Simulation summary

| Crystal | Case | Theory | Remark | Result |
|---|---|---|---|---|
| monoclinic Ga$_{2}$O$_{3}$ | Mg$_\text{Ga}$–Si$_\text{Ga}$ center, charge +1, spin 1/2, on the Ga site with 4 O at a mean 1.84 Å and the Ga site with 6 O at a mean 2.00 Å, about C1 symmetry, nucleus: Ga with 4 O at 1.81 to 1.92 Å, 1.92 Å from the atom with the most spin | hybrid DFT (HSE06) | the isotropic part lacks core polarization | smallest-magnitude principal value of the ⁶⁹Ga hyperfine tensor -72.4 MHz; ⁶⁹Ga principal hyperfine coupling constant (second largest in magnitude) -76.7 MHz; largest-magnitude principal value of the ⁶⁹Ga hyperfine tensor -80.0 MHz |
| ferroelectric Pca2_1 ZrO$_{2}$(001) film sandwiched between W(110) electrodes under short-circuit conditions | 8 cation planes thick, bcc W strained to fit the film, abrupt single-domain model, polarization counted from cubic fluorite, with 1/2 O removed for each outermost cation at its top interface, polarized toward the top interface, planes counted from the interface that the polarization points away from | r²SCAN+rVV10 | not checked against measurements | Bader charge averaged over the cations in cation plane 7 2.67 e; Bader charge averaged over the cations in cation plane 8 2.11 e |
| amorphous SiO2 of low density | one NO molecule, at one cell's bottleneck, centred 2.93 Å from the nearest atom of the undisturbed glass, closest contact N to O 2.95 Å | PBE0-D3(BJ) on r²SCAN+rVV10 geometries | not checked against measurements; the glass is a bond-switching model; the search can miss sites where the gas takes an electron or reacts; what the saddle joins is unconfirmed; the top is approximate, as no saddle converged | activation energy of permeability (peak of the lowest-barrier path across the glass, gas-phase reference) -0.15 eV; diffusion activation energy E$_{D}$ (maximum along the most favourable pathway through the glass, measured from the most stable site) 0.12 eV |
| amorphous In-Ga-O with In:Ga = 2:1 | Ga atom (neighbours O at 1.82, 1.87, 1.94 and 1.99 Å; nearest metal Ga at 2.91 Å; 2.08 Å from the defect) at an O vacancy with one H 2.7 Å away (charge 0; as H on metal; the missing O was bonded to 2 In and 2 Ga; the metals nearest to the vacant site are In at 1.9 Å, Ga at 2.1 Å, In at 2.2 Å, Ga at 2.5 Å and Ga at 3.6 Å) | HSE06 on r²SCAN geometries | a learned potential made the glass; this form is never the stable one in HSE06 | s-orbital spin population in the atom's PAW sphere 0.031 electrons; p-orbital spin population in the atom's PAW sphere 0.043 electrons; l = 2 spin population in the atom's PAW augmentation sphere 0.011 electrons |